We ran r²SCAN on the (110) surface of BaSnBi2 (Cmcm) (9.0 Å film) and found that its density of states within about 0.2 eV of the Fermi level is 0.574 states/eV per atom.

We ran r²SCAN+D3(BJ) on a Bi dopant on a Re site (next to 4 S and 2 Se) in MoReS3Se (Pmm2, No. 25) (1 in every 4 substituted) and found that its substitution energy is 2.96 eV.